When Cu3AsS4 (No. 7) is calculated with PBEsol+DMFT, the largest lasting moment of a d shell in the paramagnet is 0.017 μB, the largest instantaneous moment of a d shell is 0.404 μB and the mass enhancement of the quasiparticles is 1.004.
When FePt3Cu2 (No. 123) is calculated with PBEsol+DMFT, the largest lasting moment of a d shell in the paramagnet is 2.941 μB and the largest instantaneous moment of a d shell is 3.077 μB.